Computed values

* CoPd2Ni5 [R3m]: r2SCAN meta-GGA DOS within ~0.4 eV of EF 1.130 states/eV per atom, DOS spin polarization near EF -72.40 %, highest spin moment of any atom 1.984 μ_B
* 1T-silicon ditelluride [P-3m1], substitutional lead on the silicon site, 1 out of 9: MS-B86bl DOS within ~0.4 eV of EF 0.414 states/eV per atom
* Cu2SrO3 [Cmmm]: AM05 DOS within ~0.4 eV of EF 0.306 states/eV per atom
* Cu2MgSbS4 [I-42m], substitutional gold on the copper site, 1 out of 8: HSE06 hybrid DFT (remark: doubtful: the average over energy may be far from the value at the Fermi level itself, and can even change the other way) DOS within ~0.4 eV of EF 0.242 states/eV per atom
* AlInSc [P-6m2], neutral indium-on-aluminum antisite, 36-atom host supercell: HSE06 hybrid DFT DOS within ~0.4 eV of EF 0.353 states/eV per atom
* Zn8AuMg3 [Cm], neutral missing magnesium atom (next to 3 Au, 1 Mg and 12 Zn), 36-atom host supercell: GGA-PBEsol DOS within ~0.4 eV of EF 0.250 states/eV per atom
* Al5Cu2 [R-3m], neutral missing aluminum atom (next to 9 Al and 3 Cu), 49-atom host supercell: HSE06 hybrid DFT DOS within ~0.4 eV of EF 0.288 states/eV per atom
* Sn3InAu2 [P-6m2], substitutional mercury on the gold site (next to 1 Au, 1 In and 6 Sn), 1 out of 12: mBEEF DOS within ~0.4 eV of EF 0.421 states/eV per atom